DFT results

B3LYP-D4/C-PCM with no outer waters gives aqueous [Co(C5H10NO2S)(H2O)3]⁺ (octahedral, quartet, ligand bound by 1 amine N, 1 carboxyl O and 1 thioether S; ligand, in any protonation state: L-methioninate) a highest harmonic vibrational frequency of 3833 cm-1.
B3LYP-D4/C-PCM with no outer waters gives aqueous [Cu(C3H5NO2S)(H2O)3] (square pyramidal, doublet, ligand bound by 1 amine N and 1 thiol S; ligand, in any protonation state: L-cysteinate) a highest harmonic vibrational frequency of 3824 cm-1.
B3LYP-D4/C-PCM with no outer waters predicts that the aqueous species MnF$_4$(H$_2$O)$_2$⁻ (quintet complex with an octahedral structure) has a highest harmonic vibrational frequency of 3835 cm-1.
B3LYP-D4/C-PCM with no outer waters gives aqueous [Al(C4H4O4)(H2O)5]⁺ (octahedral, singlet, ligand bound by 1 carboxyl O; ligand, in any protonation state: succinate) a highest harmonic vibrational frequency of 3804 cm-1.
B3LYP-D4/C-PCM with no outer waters gives the singly charged C$_{10}$H$_{15}$N$_2$O$_8$ anion in the aqueous phase (singlet, protonated at amine N ×2 and carboxyl O; ligand, in any protonation state: ethylenediaminetetraacetate) a highest harmonic vibrational frequency of 3685 cm-1.
B3LYP-D4/C-PCM with no outer waters predicts that the aqueous species FeCl$_3$(H$_2$O)$_2$⁻ (trigonal bipyramidal, quintet) has a highest harmonic vibrational frequency of 3815 cm-1.
B3LYP-D4/C-PCM with no outer waters predicts that [Zn(H$_2$P$_2$O$_7$)(H$_2$O)$_4$] (solvent: water) (octahedral, singlet, ligand bound by 2 phosphoryl O, protonated at phosphoryl O ×2; ligand, in any protonation state: pyrophosphate) has a highest harmonic vibrational frequency of 3828 cm-1.
B3LYP-D4/C-PCM with no outer waters predicts that a molecule of C$_5$H$_2$F$_6$O$_2$ in an aqueous environment (singlet, closed by a hydrogen bond from an acidic OH to another of its oxygens, protonated at carbonyl O; ligand, in any protonation state: hexafluoroacetylacetonate) has a highest harmonic vibrational frequency of 3268 cm-1.
B3LYP-D4/C-PCM with no outer waters gives aqueous [Zr(H2NSO3)(OH)3(H2O)3] (capped octahedral, singlet, ligand bound by 1 sulfuryl O; ligand, in any protonation state: sulfamate) a highest harmonic vibrational frequency of 3819 cm-1.
B3LYP-D4/C-PCM with no outer waters predicts that [Al(C$_4$H$_4$O$_6$)(H$_2$O)$_4$]⁺(aq) (octahedral, singlet, ligand bound by 1 alcohol O and 1 carboxyl O, protonated at alcohol O and carboxyl O; ligand, in any protonation state: L-tartrate) has a highest harmonic vibrational frequency of 3812 cm-1.
B3LYP-D4/C-PCM with no outer waters predicts that [Si(C$_6$H$_6$O$_7$)(OH)$_2$(H$_2$O)] (solvent: water) (trigonal bipyramidal, singlet, ligand bound by 1 alcohol O and 1 carboxyl O, protonated at carboxyl O ×2; ligand, in any protonation state: citrate) has a highest harmonic vibrational frequency of 3812 cm-1.
B3LYP-D4/C-PCM with no outer waters gives the aqueous species Sn(OH)$_5$(H$_2$O)⁻ (singlet octahedral complex) a highest harmonic vibrational frequency of 3821 cm-1.
B3LYP-D4/C-PCM with no outer waters gives the aqueous [Mn(C$_3$H$_4$N$_2$)(H$_2$O)$_5$]²⁺ ion (octahedral, sextet, ligand bound by 1 ring N, protonated at ring N; ligand, in any protonation state: imidazole) a highest harmonic vibrational frequency of 3834 cm-1.
B3LYP-D4/C-PCM with no outer waters gives [Fe(C$_2$H$_3$N$_3$)(H$_2$O)$_5$]³⁺ dissolved in water (octahedral, sextet, ligand bound by 1 ring N, protonated at ring N; ligand, in any protonation state: 1,2,3-triazole) a highest harmonic vibrational frequency of 3797 cm-1.
B3LYP-D4/C-PCM with no outer waters gives [MoO$_2$(C$_4$H$_4$O$_5$)(H$_2$O)$_2$] (solvent: water) (distorted octahedral, singlet, ligand bound by 1 alcohol O and 1 carboxyl O, protonated at carboxyl O; ligand, in any protonation state: L-malate) a highest harmonic vibrational frequency of 3792 cm-1.
B3LYP-D4/C-PCM with no outer waters predicts that a molecule of C$_2$H$_5$NO$_2$ in an aqueous environment (singlet, protonated at O on N and amide N; ligand, in any protonation state: acetohydroxamate) has a highest harmonic vibrational frequency of 3619 cm-1.
B3LYP-D4/C-PCM with no outer waters gives aqueous [PbCl2(OH)]⁻ (trigonal pyramidal, singlet) a highest harmonic vibrational frequency of 3784 cm-1.
B3LYP-D4/C-PCM with no outer waters gives the aqueous [BiF(H$_2$O)$_7$]²⁺ ion (spin singlet, dodecahedral coordination) a highest harmonic vibrational frequency of 3833 cm-1.
B3LYP-D4/C-PCM with no outer waters predicts that [Ce(NH$_3$)(H$_2$O)$_8$]³⁺ dissolved in water (tricapped trigonal prismatic, doublet) has a highest harmonic vibrational frequency of 3841 cm-1.
B3LYP-D4/C-PCM with no outer waters gives the aqueous [La(C$_2$H$_4$NO$_2$)(H$_2$O)$_8$]²⁺ ion (tricapped trigonal prismatic, singlet, ligand bound by 1 carboxyl O; ligand, in any protonation state: glycinate) a highest harmonic vibrational frequency of 3840 cm-1.
B3LYP-D4/C-PCM with no outer waters predicts that [CrO$_2$F$_3$(OH)]²⁻ in aqueous solution (six-coordinate, distorted octahedral, singlet spin state) has a highest harmonic vibrational frequency of 3718 cm-1.
B3LYP-D4/C-PCM with no outer waters gives [CuF(H$_2$O)$_5$]⁺(aq) (spin-1/2 octahedral complex) a highest harmonic vibrational frequency of 3842 cm-1.
B3LYP-D4/C-PCM with no outer waters predicts that [In(C$_2$H$_3$O$_2$)(OH)(H$_2$O)$_4$]⁺(aq) (octahedral, singlet, ligand bound by 1 carboxyl O; ligand, in any protonation state: acetate) has a highest harmonic vibrational frequency of 3808 cm-1.
B3LYP-D4/C-PCM with no outer waters predicts that [Fe(NH$_3$)$_4$(H$_2$O)$_2$]³⁺ dissolved in water (oct., spin mult. 6) has a highest harmonic vibrational frequency of 3794 cm-1.